gallium aluminum phosphide (GaAl₂P₃) (space group #9), uniaxial strain ε = +1% along [100]
functional: r2SCAN meta-GGA
hole effective mass (harmonic mean over directions): 0.332 m_0
energy difference ΔE with respect to the unstrained lattice: 0.880 meV/atom
uniaxial stress (+ tensile, − compressive): 1.412 GPa

Mg₃Cd₃S₄Se₂ (space group #156), under biaxial strain of +1.5% in the (0001) plane
functional: r2SCAN meta-GGA
hole effective mass (harmonic mean over directions): 0.540 m_0
energy difference ΔE with respect to the unstrained lattice: 2.979 meV/atom
mean biaxial stress (tension positive): 1.334 GPa

γ-Ba₄Ta₂O₉ (space group #176), pressure: 4 GPa
functional: DFT-LDA
remark: doubtful
hole effective mass (harmonic mean over directions): 2.540 m_0

ordered Ba₂CaSn₀.₅Ge₀.₅Te₄ (space group #12), +1.5% shear deformation between [001] and [010]
functional: r2SCAN meta-GGA
remark: doubtful: the result may have an error that comes from the set-up or the analysis
hole effective mass (harmonic mean over directions): 0.869 m_0

Pb3Ti2SnO9 (space group Cm), -4.5% uniaxial strain along [001]
functional: DFT (PBEsol)
hole effective mass (harmonic mean over directions): 0.594 m_0
energy difference ΔE with respect to the unstrained lattice: 17.68 meV/atom
uniaxial stress (+ tensile, − compressive): -9.878 GPa

C6Br3F3 (space group C2/c)
functional: rev-vdW-DF2
remark: doubtful
hole effective mass (harmonic mean over directions): 3.114 m_0

tin zirconium oxide (SnZrO₃) (space group #38), under biaxial strain of +0.5% in the (010) plane
functional: LMBJ
hole effective mass (harmonic mean over directions): 0.694 m_0

lead zirconate (space group #38), +1.5% shear deformation between [100] and [010]
functional: DFT (PBEsol)
hole effective mass (harmonic mean over directions): 0.574 m_0
energy difference ΔE with respect to the unstrained lattice: 0.686 meV/atom
tangential stress: 1.014 GPa

Mg₃Y₂LuN₃O₃ (space group #12)
functional: DFT (PBEsol)
remark: doubtful
hole effective mass (harmonic mean over directions): 0.284 m_0

sodium bismuth zirconium oxide (NaBiZr₂O₆) (space group #12)
functional: r2SCAN meta-GGA
remark: doubtful
hole effective mass (harmonic mean over directions): 2.087 m_0

ordered Cd₂Ge₀.₅Si₀.₅O₄ (space group #10), at the lattice parameters of Cd₄SnSiO₈
functional: LAK
remark: doubtful
hole effective mass (harmonic mean over directions): 5.376 m_0

beryllium cadmium sulfide (BeCd₄S₅) (space group #160)
functional: r2SCAN meta-GGA
hole effective mass (harmonic mean over directions): 0.443 m_0